{"formula": "MgCdTeSe", "sg": "Cc", "xc": "r²SCAN+rVV10", "rms displacement along one axis at 0 K (Mg) [Å]": 0.062, "rms displacement along one axis at 0 K (Cd) [Å]": 0.048, "rms displacement along one axis at 0 K (Te) [Å]": 0.043, "rms displacement along one axis at 0 K (Se) [Å]": 0.047}